Computed values

When F solutes at the symmetric Σ11 (332)[1-10] tilt boundary in fcc Cu (0.83 at/nm² of solute) is calculated with DFT (r2SCAN) (remark: this method missed its lab check), the segregation energy from its most stable site in bulk Cu (negative if bound) (most stable site) is -0.84 eV.